Simulation summary

Ca2CoO6Sb (space group No. 11)
functional: r2SCAN+U
unsigned on-site spin magnetic moment (Co, w/ SOC): 2.96 μB

BH3Se (space group No. 26)
functional: r2SCAN+rVV10 shifted to the HSE06 gap
direct-transition absorption onset at α = 1 × 10⁴ cm⁻¹: 5.83 eV
computed absorption onset relative to the band gap: 0.37 eV
direct-transition absorption onset at α = 10 × 10⁴ cm⁻¹: 6.07 eV
optical absorption coefficient for vertical transitions at a wavelength of 589 nm: 0.00 per μm
ideal PCE at 0.5 μm absorber thickness (direct transitions only): 0.0 %

CuO4Ru (space group No. 14)
functional: r2SCAN+U
electronic DOS at the Fermi energy: 0.23 per eV per atom

HO8Se2TlU (space group No. 14)
functional: DFT (r2SCAN)
electron DOS mass mde: 47 m0
effective density of states in the conduction band at 300 K: 8e+21 cm⁻³
energy offset of the second conduction band from the first: 0.00 eV
effective mass (holes): 5.5 m0
mdh*: 11 m0
NV (300 K): 9e+20 cm⁻³

Ba2Ga2Zn15 (space group No. 166)
functional: DFT (r2SCAN)
electron occupation of the 4p subshell per gallium atom: 3.3
occupied Ga 4p band center relative to the Fermi level: -3.60 eV

CrK4Pu3S8 (space group No. 166)
functional: r2SCAN+rVV10
electron DOS mass mde: 2.0 m0
effective density of states in the conduction band at 300 K: 7e+19 cm⁻³
energy separation to the next conduction band of the same spin: 0.23 eV
absolute energy difference between the majority- and minority-spin conduction band edges: 1.05 eV
mdh*: 16 m0
NV (300 K): 1.6e+21 cm⁻³

CoFeVZn (space group No. 216)
functional: DFT (r2SCAN)
λ at the reflectance dip: 620 nm
reflectance at the dip: 54 %

BaSrIr2N2 (space group P-4m2)
functional: DFT (r2SCAN)
reflectivity for light of wavelength 450 nm: 39 %
reflectivity for light of wavelength 550 nm: 37 %
reflectivity for light of wavelength 633 nm: 56 %
reflectivity for light of wavelength 650 nm: 57 %

B6CuSc2 (space group No. 55)
functional: DFT (r2SCAN)
Sc 3d projected DOS at the Fermi level (states/eV per Sc atom): 0.43
Cu 3d projected DOS at the Fermi level (states/eV per Cu atom): 0.34
B 2p projected DOS at the Fermi level (states/eV per B atom): 0.21

B4FeO7 (space group No. 11)
functional: r2SCAN+U
46 component of the elastic stiffness tensor in Voigt notation: 16.6 GPa

Ba3Bi4Pd4 (space group No. 47)
functional: r2SCAN+rVV10
unscreened free-carrier plasma energy ħω_p: 3.26 eV
lowest principal unscreened plasma frequency: 2.96 eV
lowest plasmon energy: 11.05 eV
total solar absorptance of an opaque surface: 56 %
fraction of daylight transmitted by a 10-nm-thick film: 39 %
hyperbolic bandwidth: 0.00 eV

KBiCuCl6 (space group C2)
functional: r2SCAN+U+rVV10
mean K Bader volume: 21.8 Å³
mean Bi Bader volume: 20.6 Å³
mean Cu Bader volume: 10.9 Å³
mean Cl Bader volume: 33.0 Å³